DFT results

r²SCAN run on Ru (P63/mmc), Ar on Ru's site finished: Ω_rel (supercell size: 216 sites) = 7.3 Å^3, separation between the defect atom and its nearest Ru neighbour = 2.73 Å, Bader charge on the Ar point-defect atom = -0.14 e